DFT results

- AgYLi2 (F-43m): PET-OMAD-S (machine-learned potential) average volume per atom 20.2 Å^3/atom
- NiNb (P4/mmm): GGA-PBEsol average volume per atom 13.7 Å^3/atom